crystal; symmetry; system; theory; result
tetragonal Li₃O₄U; I4/mmm; [100] axis strained uniaxially by +3%; HISS; net magnetic moment μ 0.12 μ_B/atom
rhombohedral AlKS₂; R3̄m; -; SOGGA; B_0 60 GPa
orthorhombic CoGe₄Hf₂TiV₄; Amm2; at 10 GPa; PET-OMat-S (machine-learned potential); volume 14.7 Å³/atom
monoclinic Nb₄W₅; C2/m; -; BEEF-vdW; near-Fermi-level density of states (DOS, window half-width ≈ 0.2 eV) 0.559 states/eV per atom